Computed values

The band of the rock of CH3 bonded to C (mixed with the twist of CH2 bonded to C and Rh; the 4th highest in wavenumber of 4 such; one mode per cell) at the reacting site after the step ZnEt2 → ZnEt* + Et* on adsorbate-free Rh(111) (computational cell 1.0 nm² in area) was studied in r2SCAN+rVV10 (remark: not checked against measurements; the product may have lower forms), where its IR band intensity per simulation cell (electric field along the surface normal) equals 0.1 km/mol.
Within LAK on r2SCAN geometries, an O atom (neighbours Ga at 1.87 Å (which has 4 O), Zn at 1.98 Å (4 O), In at 2.12 Å (4 O), Zn at 2.20 Å (5 O); 3.85 Å from the defect) at an O vacancy holding one H (charge 0; as H on metal; the missing O was bonded to 2 In and 2 Zn; nearest metals In at 2.0 Å, Zn at 2.1 Å, In at 2.2 Å, Zn at 2.2 Å and Zn at 3.5 Å) in amorphous In-Ga-Zn oxide (In:Ga:Zn = 1:1:2) (remark: a learned potential made the glass; this form is never the stable one in HSE06) is found to have a s-orbital spin population in the atom's PAW sphere of 0.006 electrons and a p-orbital spin population in the atom's PAW sphere of 0.053 electrons.